First-principles data

Within DFT (r2SCAN), a neutral missing Pt atom (V_Pt) (4-fold site) in rhombohedral RbPt2Se3 (R-3m, rhombohedral) (24-atom simulation cell, with respect to the elemental phases) is found to have an E_form of 1.96 eV. Within vdW-DF, a neutral Ir vacancy in Ca2IrB (R3m) (28-atom cell, from the pure elements) (remark: doubtful: it includes the strain energy of another functional's geometry) is found to have an E_form of 2.69 eV.